Calculated properties

compound; symmetry; system; theory; result
TaNb3Mo; P-1; -; HSE; N(E) within ~0.4 eV of EF 0.883 states/eV per atom
Ag8Cu; R-3; (0001)-oriented surface, 6.9 Å slab; HISS; calculated band gap 0.00 eV